Relaxed structures from a DFT study of B on Ga's site at the As core of the 90° Shockley partial in GaAs (F-43m)

They can include metastable forms and reference structures, such as a clean host or a free molecule. Learned potentials proposed many of the starting structures, and made any amorphous part.

The defect in the dipole's cell (As288BGa287), relaxed in r2SCAN:
576
Lattice="19.6274 -19.6999 0.0151 21.968 19.6999 -0.0305 0 0 16.0337" pbc="T T T"
Ga 22.724 -15.996 0.009
As 15.684 -13.529 0.008
As 22.626 -13.539 0.007
Ga 18.008 -12.706 0.009
As 10.983 -10.253 0.02
As 17.979 -10.245 0.006
Ga 20.302 -9.43 0.002
As 27.203 -6.993 0
Ga 8.596 -6.117 0.017
Ga 15.711 -6.136 0
As 29.562 -3.751 0.015
As 8.503 -3.66 0.017
As 22.771 -3.692 -0.001
Ga 3.808 -2.867 0.013
Ga 18.194 -2.865 0.001
Ga 25.088 -2.866 -0.005
As 18.534 -0.421 0.002
Ga 1.104 0.415 0.02
As 35.446 2.826 0
As 21.14 2.872 -0.003
As 14.357 3.008 -0.008
Ga 23.471 3.706 -0.006
Ga 37.758 3.713 -0.015
Ga 16.64 3.755 0
As 30.604 6.094 0.027
As 16.707 6.19 0.006
As 23.581 6.161 -0.002
Ga 19 6.993 -0.001
Ga 25.912 6.97 0.001
Ga 32.94 6.956 -0.002
As 19.017 9.44 0.003
As 25.946 9.432 -0.001
Ga 14.413 10.213 0.018
Ga 21.315 10.264 -0.006
Ga 28.273 10.258 0.01
As 14.344 12.65 0.03
As 21.272 12.719 -0.009
As 28.245 12.723 -0.006
Ga 23.577 13.541 -0.012
As 23.47 15.997 -0.023
Ga 18.844 16.797 -0.022
As 3.445 -0.416 0.076
Ga 7.908 0.398 0.057
Ga 30.587 3.604 0.076
Ga 31.87 -3.023 0.213
Ga 13.888 0.624 0.27
As 32.425 -0.634 0.719
Ga 11.644 0.612 1.302
As 34.718 -0.617 1.738
Ga 12.185 -6.048 1.944
As 12.244 -3.566 1.852
As 28.792 -0.485 1.946
Ga 24.328 0.423 1.932
As 10.969 2.935 1.894
Ga 8.701 7.011 1.945
As 16.982 -16.816 2.009
Ga 19.288 -15.985 2.014
As 19.173 -13.532 2.011
As 26.045 -13.508 1.988
Ga 14.476 -12.741 2.015
Ga 21.479 -12.715 2.009
As 14.473 -10.259 2.008
As 21.444 -10.259 2.006
As 28.305 -10.258 1.989
Ga 30.61 -9.498 1.995
Ga 9.82 -9.389 2.029
Ga 16.81 -9.429 2.013
Ga 23.746 -9.435 2.007
As 30.589 -7.072 1.97
As 16.856 -6.961 2.015
As 23.778 -6.982 2.005
As 9.832 -6.897 2.016
Ga 19.198 -6.151 2.005
Ga 26.08 -6.176 2.003
As 5.022 -3.672 2.026
As 19.313 -3.69 2.016
As 26.168 -3.72 2.001
Ga 35.1 -3.035 2.006
Ga 21.649 -2.86 2.001
Ga 28.471 -2.94 2.017
Ga 14.688 -2.803 1.981
As 21.975 -0.411 1.984
Ga 17.502 0.415 2.033
Ga 39.269 0.431 1.968
As 4.237 2.87 1.998
As 17.714 2.873 2.006
As 24.638 2.869 1.986
Ga 34.157 3.574 2.006
Ga 20.017 3.7 2.005
Ga 27.014 3.655 1.991
Ga 6.492 3.752 1.96
Ga 13.205 3.84 1.962
As 27.092 6.128 1.997
As 34.105 6.075 1.993
As 20.124 6.156 2.005
As 13.255 6.265 1.988
Ga 29.439 6.938 2.037
Ga 15.565 6.993 2.007
Ga 22.433 6.986 2.003
As 15.566 9.429 2.02
As 22.466 9.445 2.002
As 29.465 9.427 2.012
Ga 17.857 10.245 2.004
Ga 24.784 10.266 2.002
As 17.799 12.692 1.994
As 24.754 12.728 1.997
Ga 20.092 13.522 1.99
Ga 27.075 13.567 2.002
As 19.998 15.976 1.982
Ga 22.28 16.813 1.979
As 21.954 19.271 1.983
Ga 32.874 -6.308 2.105
Ga 7.344 -2.793 2.063
As 15.21 -0.39 2.063
Ga 4.646 0.421 2.064
As 31.71 2.767 2.134
As 32.851 -3.877 2.237
As 7.03 -0.339 2.202
Ga 31.034 0.393 2.45
As 11.755 -0.357 3.632
Ga 11.194 -2.748 3.913
As 38.072 -0.43 3.911
Ga 27.649 0.399 3.903
Ga 35.691 0.416 3.876
Ga 9.857 3.803 3.924
As 9.844 6.234 3.942
As 20.439 -16.825 4.017
Ga 22.732 -15.997 4.02
As 15.68 -13.541 4.014
As 22.619 -13.546 4.014
Ga 18.004 -12.716 4.014
Ga 24.91 -12.724 4.007
As 10.987 -10.26 4.026
As 17.977 -10.257 4.013
As 24.866 -10.278 4.008
Ga 27.161 -9.482 3.999
Ga 13.312 -9.384 4.005
Ga 20.297 -9.44 4.011
As 20.337 -6.983 4.011
As 27.162 -7.048 4.007
As 13.335 -6.896 3.983
Ga 29.468 -6.337 4.013
Ga 22.649 -6.154 4.008
Ga 15.697 -6.106 4.021
Ga 8.674 -6.002 4.027
As 29.463 -3.923 4.005
As 36.23 -3.768 4.03
As 22.765 -3.699 4.004
As 15.785 -3.639 4.03
As 8.7 -3.494 4.03
Ga 3.78 -2.881 4.018
Ga 25.077 -2.877 4.001
Ga 18.168 -2.848 4.019
As 3.44 -0.425 4.017
As 25.349 -0.424 3.974
Ga 1.123 0.419 3.993
Ga 14.05 0.411 4.047
Ga 20.876 0.419 4.024
As 28.153 2.821 4.024
As 14.275 2.891 3.956
As 21.156 2.871 4.003
As 35.417 2.859 3.994
As 7.573 2.997 3.989
Ga 16.574 3.692 4.002
Ga 23.488 3.7 3.996
Ga 37.756 3.701 3.976
As 16.67 6.148 4.012
As 23.596 6.162 4
Ga 32.944 6.946 4.007
Ga 12.13 7.029 4.003
Ga 18.971 6.966 4.006
Ga 25.929 6.977 4.002
As 18.997 9.42 4.007
As 25.97 9.449 4.001
As 12.118 9.457 4.01
Ga 14.429 10.197 4.038
Ga 21.297 10.251 4.004
Ga 28.301 10.296 4.009
As 21.248 12.707 3.999
As 28.306 12.782 3.998
Ga 16.67 13.481 4.018
Ga 23.557 13.528 3.996
As 23.45 15.983 3.986
Ga 18.845 16.818 3.979
As 18.527 -0.405 4.076
Ga 30.573 3.609 4.13
As 30.6 6.095 4.072
As 14.403 12.625 4.077
Ga 31.671 -3.046 4.241
Ga 8.069 0.607 4.289
As 31.156 -0.643 4.768
Ga 10.308 0.601 5.327
As 28.855 -0.631 5.763
As 34.777 -0.479 5.925
Ga 39.248 0.419 5.927
As 10.939 2.926 5.906
As 16.96 -16.824 6.015
Ga 19.274 -15.996 6.019
As 19.163 -13.54 6.022
As 26.043 -13.505 6.025
Ga 14.513 -12.699 6.019
Ga 21.472 -12.723 6.02
As 21.436 -10.267 6.019
As 28.308 -10.26 6.003
As 14.492 -10.231 6.006
Ga 30.605 -9.473 6.038
Ga 9.82 -9.393 6.029
Ga 16.825 -9.42 6.017
Ga 23.738 -9.445 6.011
As 16.871 -6.96 6.014
As 23.765 -6.995 6.016
As 9.832 -6.902 6.028
Ga 19.209 -6.15 6.022
Ga 26.067 -6.204 6.013
Ga 12.181 -6.05 6.007
As 26.13 -3.759 6.013
As 4.997 -3.702 6.014
As 19.325 -3.695 6.012
As 12.231 -3.563 6.005
Ga 28.427 -3.034 5.99
Ga 21.66 -2.866 6.014
Ga 35.074 -2.943 6.017
Ga 7.305 -2.813 6.013
As 21.992 -0.418 6.02
Ga 24.31 0.435 6.001
As 4.234 2.875 6.013
As 17.693 2.869 6.009
As 24.622 2.879 6.01
Ga 13.224 3.734 5.975
Ga 20.011 3.689 6.003
Ga 26.982 3.682 6.009
Ga 34.237 3.692 6.037
Ga 6.498 3.754 6.018
As 20.118 6.149 6.007
As 27.081 6.147 6.017
As 13.241 6.19 6.004
As 34.158 6.154 6.011
Ga 8.707 7.002 5.963
Ga 15.545 6.967 6.021
Ga 22.431 6.975 6.003
Ga 29.423 6.967 6.049
As 15.559 9.41 6.045
As 22.464 9.434 6.004
As 29.459 9.446 6.022
Ga 17.854 10.225 6.015
Ga 24.781 10.252 6.003
As 17.807 12.671 6.022
As 24.744 12.712 5.996
Ga 20.093 13.527 6.006
Ga 27.062 13.544 5.995
As 19.998 15.986 5.989
Ga 22.283 16.823 5.989
As 21.972 19.284 5.964
As 30.587 -7.046 6.08
Ga 32.883 -6.294 6.099
Ga 14.643 -2.775 6.055
As 6.749 -0.402 6.095
Ga 4.468 0.411 6.054
Ga 17.325 0.423 6.07
As 32.865 -3.859 6.171
As 14.931 -0.324 6.195
As 31.911 2.823 6.15
Ga 32.551 0.442 6.456
As 10.198 -0.387 7.637
Ga 10.815 -2.774 7.912
As 25.51 -0.426 7.943
Ga 27.911 0.381 7.916
Ga 35.93 0.392 7.88
Ga 9.873 3.774 7.926
As 20.432 -16.825 8.026
Ga 22.724 -15.996 8.026
As 15.685 -13.528 8.027
As 22.626 -13.539 8.024
Ga 18.009 -12.705 8.029
Ga 24.908 -12.679 8.016
As 10.984 -10.252 8.038
As 17.98 -10.245 8.027
As 24.881 -10.235 8.018
Ga 13.319 -9.414 8.014
Ga 20.303 -9.429 8.027
Ga 27.184 -9.438 8.007
As 20.357 -6.971 8.034
As 27.204 -6.991 8.02
As 13.361 -6.941 7.99
Ga 22.685 -6.152 8.041
Ga 8.596 -6.117 8.033
Ga 15.712 -6.136 8.018
As 29.564 -3.753 8.034
As 36.219 -3.793 8.006
As 8.503 -3.66 8.033
As 15.835 -3.679 8.011
As 22.776 -3.691 8.024
Ga 3.808 -2.867 8.03
Ga 18.195 -2.865 8.018
Ga 25.094 -2.865 8.016
As 18.534 -0.42 8.016
As 38.224 -0.437 7.965
Ga 1.104 0.415 8.037
Ga 20.854 0.423 8
As 28.191 2.829 7.993
As 35.448 2.828 8.019
As 7.63 2.881 8
As 21.14 2.872 8.012
As 14.357 3.007 8.005
Ga 23.471 3.707 8.01
Ga 37.76 3.714 8.004
Ga 16.64 3.754 8.015
As 30.604 6.098 8.048
As 9.839 6.209 7.963
As 16.707 6.19 8.021
As 23.581 6.162 8.013
Ga 12.123 7.02 8.011
Ga 19 6.993 8.014
Ga 25.912 6.97 8.019
Ga 32.94 6.958 8.016
As 19.017 9.439 8.018
As 25.947 9.432 8.014
As 12.103 9.465 8.043
Ga 21.315 10.264 8.009
Ga 28.272 10.259 8.026
As 21.272 12.719 8.005
As 28.245 12.723 8.009
Ga 16.643 13.465 8.026
Ga 23.577 13.541 8.003
As 23.47 15.997 7.994
Ga 18.843 16.797 7.996
Ga 29.501 -6.205 8.12
As 3.445 -0.416 8.094
Ga 7.908 0.399 8.075
Ga 30.588 3.609 8.105
Ga 14.412 10.215 8.051
As 14.344 12.652 8.12
Ga 31.871 -3.019 8.23
Ga 13.888 0.623 8.284
As 32.429 -0.631 8.735
Ga 11.644 0.61 9.318
As 34.721 -0.614 9.756
As 12.243 -3.567 9.868
Ga 24.325 0.425 9.95
As 10.97 2.932 9.911
As 16.986 -16.813 10.027
Ga 19.292 -15.981 10.032
As 19.179 -13.528 10.03
As 26.048 -13.502 10.006
Ga 14.475 -12.743 10.032
Ga 21.486 -12.708 10.028
As 14.472 -10.26 10.026
As 21.456 -10.253 10.027
As 28.306 -10.258 10.006
Ga 9.819 -9.389 10.046
Ga 16.808 -9.429 10.031
Ga 23.759 -9.425 10.03
As 16.851 -6.961 10.036
As 23.833 -6.976 10.049
As 9.831 -6.897 10.033
Ga 19.191 -6.15 10.03
Ga 12.182 -6.049 9.96
As 5.023 -3.671 10.042
As 19.311 -3.689 10.034
As 26.174 -3.722 10.022
Ga 35.103 -3.032 10.027
Ga 21.647 -2.856 10.02
Ga 14.687 -2.805 9.995
As 28.801 -0.539 9.984
As 21.971 -0.408 10.001
Ga 17.501 0.414 10.048
Ga 39.272 0.433 9.986
As 4.239 2.873 10.015
As 17.715 2.872 10.02
As 24.636 2.871 10.004
Ga 34.155 3.57 10.025
Ga 20.018 3.7 10.019
Ga 27.011 3.658 10.016
Ga 6.493 3.756 9.978
Ga 13.21 3.826 9.983
As 27.09 6.13 10.017
As 34.103 6.072 10.011
As 13.267 6.246 10.017
As 20.126 6.155 10.019
Ga 8.705 7.011 9.963
Ga 15.572 6.988 10.027
Ga 22.434 6.987 10.019
As 15.576 9.423 10.042
As 22.469 9.445 10.017
As 29.464 9.428 10.03
Ga 17.865 10.24 10.024
Ga 24.785 10.268 10.017
As 17.821 12.688 10.022
As 24.757 12.73 10.011
Ga 20.108 13.524 10.01
Ga 27.077 13.567 10.017
As 20.002 15.977 9.999
Ga 22.283 16.817 9.997
As 21.957 19.275 10.003
Ga 30.583 -9.435 10.071
Ga 26.157 -6.175 10.061
Ga 28.496 -3.02 10.074
Ga 7.345 -2.793 10.08
As 15.21 -0.394 10.076
Ga 4.647 0.424 10.082
Ga 29.437 6.94 10.057
Ga 32.811 -6.3 10.179
As 7.03 -0.339 10.219
As 31.708 2.754 10.157
As 30.466 -6.985 10.269
As 32.852 -3.872 10.255
Ga 31.032 0.373 10.473
As 11.756 -0.36 11.649
Ga 11.194 -2.749 11.929
As 38.074 -0.428 11.929
Ga 27.647 0.382 11.913
Ga 35.692 0.416 11.893
Ga 9.858 3.8 11.94
As 20.45 -16.814 12.034
Ga 22.743 -15.98 12.037
As 15.681 -13.541 12.031
As 22.641 -13.523 12.031
Ga 18.005 -12.714 12.031
Ga 24.935 -12.687 12.024
As 10.984 -10.263 12.043
As 17.979 -10.255 12.03
As 24.916 -10.227 12.026
Ga 13.308 -9.386 12.022
Ga 20.3 -9.437 12.028
Ga 27.223 -9.412 12.017
As 20.345 -6.98 12.028
As 27.438 -6.955 12.027
As 13.329 -6.897 12
B 29.464 -6.287 12.034
Ga 22.661 -6.154 12.025
Ga 15.688 -6.106 12.038
Ga 8.674 -6.002 12.044
As 29.471 -4.165 12.038
As 36.236 -3.768 12.046
As 22.764 -3.698 12.021
As 15.781 -3.639 12.047
As 8.7 -3.494 12.047
Ga 3.783 -2.878 12.035
Ga 25.077 -2.878 12.017
Ga 18.164 -2.846 12.035
As 3.443 -0.423 12.034
As 25.344 -0.425 11.989
Ga 1.129 0.427 12.011
Ga 20.872 0.422 12.04
As 28.151 2.808 12.041
As 14.282 2.877 11.973
As 21.153 2.873 12.02
As 35.419 2.857 12.011
As 7.574 2.997 12.006
Ga 16.578 3.686 12.018
Ga 23.485 3.702 12.012
Ga 37.758 3.702 11.994
As 16.679 6.141 12.028
As 9.846 6.232 11.958
As 23.595 6.163 12.017
Ga 32.941 6.942 12.025
Ga 12.134 7.018 12.019
Ga 18.978 6.962 12.022
Ga 25.927 6.982 12.018
As 12.127 9.444 12.026
As 19.007 9.414 12.023
As 25.969 9.453 12.017
Ga 21.304 10.25 12.021
Ga 28.301 10.298 12.026
As 21.263 12.706 12.016
As 28.305 12.783 12.016
Ga 16.682 13.482 12.034
Ga 23.567 13.53 12.012
As 23.453 15.985 12.003
Ga 18.85 16.819 11.995
As 18.524 -0.403 12.092
Ga 14.053 0.401 12.063
Ga 30.568 3.603 12.145
As 30.597 6.091 12.088
Ga 14.434 10.196 12.054
As 14.416 12.624 12.093
Ga 31.64 -3.121 12.26
Ga 8.069 0.607 12.305
As 31.138 -0.706 12.773
Ga 10.308 0.599 13.344
As 30.468 -6.965 13.821
As 28.839 -0.693 13.754
As 34.775 -0.484 13.938
Ga 39.249 0.421 13.944
As 10.94 2.923 13.922
As 16.963 -16.822 14.031
Ga 19.277 -15.993 14.035
As 19.169 -13.537 14.037
As 26.046 -13.5 14.042
Ga 14.509 -12.704 14.035
Ga 21.479 -12.718 14.035
As 21.446 -10.261 14.032
As 28.309 -10.262 14.02
As 14.489 -10.235 14.022
Ga 9.819 -9.394 14.046
Ga 16.822 -9.421 14.032
Ga 23.749 -9.437 14.022
Ga 30.58 -9.417 13.997
As 16.864 -6.961 14.027
As 23.818 -6.991 14.006
As 9.83 -6.902 14.045
Ga 19.201 -6.15 14.029
Ga 26.141 -6.206 13.99
Ga 12.179 -6.051 14.024
As 26.126 -3.764 14.029
As 4.998 -3.701 14.031
As 19.321 -3.694 14.026
As 12.23 -3.563 14.022
Ga 28.439 -3.109 13.979
Ga 21.656 -2.863 14.026
Ga 35.08 -2.945 14.03
Ga 7.305 -2.812 14.03
As 21.987 -0.416 14.035
Ga 24.304 0.436 14.014
As 4.236 2.878 14.03
As 17.694 2.868 14.029
As 24.619 2.88 14.025
Ga 13.229 3.719 13.988
Ga 20.011 3.689 14.022
Ga 26.978 3.687 14.017
Ga 6.499 3.758 14.034
As 20.12 6.148 14.026
As 27.079 6.15 14.03
As 34.154 6.145 14.027
As 13.253 6.17 14.008
Ga 8.71 7 13.979
Ga 15.552 6.961 14.034
Ga 22.432 6.975 14.021
As 22.466 9.434 14.023
As 29.458 9.446 14.039
Ga 17.863 10.221 14.028
Ga 24.782 10.254 14.021
As 17.828 12.667 14.026
As 24.747 12.713 14.016
Ga 20.108 13.529 14.019
Ga 27.064 13.544 14.014
As 20.003 15.987 14.005
Ga 22.286 16.826 14.005
As 21.974 19.287 13.979
Ga 32.817 -6.291 14.057
Ga 14.642 -2.777 14.074
As 6.749 -0.402 14.111
Ga 4.469 0.414 14.071
Ga 17.325 0.422 14.089
Ga 34.229 3.68 14.051
Ga 29.422 6.967 14.064
As 15.569 9.403 14.055
As 32.871 -3.862 14.191
As 14.931 -0.326 14.215
As 31.904 2.797 14.157
Ga 32.536 0.406 14.457
As 10.199 -0.387 15.654
Ga 10.816 -2.774 15.93
Ga 27.901 0.383 15.899
Ga 35.925 0.39 15.896
Ga 9.873 3.773 15.941
As 20.432 -16.825 16.043
Ga 24.908 -12.679 16.034
As 24.881 -10.236 16.033
Ga 13.318 -9.414 16.031
Ga 27.184 -9.439 16.023
As 20.355 -6.972 16.03
As 13.361 -6.941 16.007
Ga 22.683 -6.153 16.018
Ga 29.5 -6.204 15.971
As 36.221 -3.794 16.019
As 15.834 -3.679 16.03
As 25.505 -0.427 15.954
As 38.221 -0.437 15.979
Ga 20.854 0.423 16.019
As 28.189 2.83 15.99
As 7.63 2.881 16.015
As 9.839 6.209 15.978
Ga 12.123 7.018 15.991
As 12.105 9.462 15.985
Ga 16.643 13.464 16.005
